Simulation summary

A Si substitutional on Al neighboring an Al vacancy defect (SiAl–VAl) in sapphire (Al2O3) (ground-state structure at each charge state q) was studied in DD-r2SCAN (remark: the supercell may bias an open shell's anisotropy; not checked against measurements), where its lowest principal value of the elastic dipole (positive if it expands the crystal) (charge 0) equals -4.3 eV, its middle principal value of the elastic dipole (positive if it expands the crystal) (charge 0) equals -1.8 eV and its highest principal value of the elastic dipole (positive if it expands the crystal) (charge 0) equals 4.5 eV.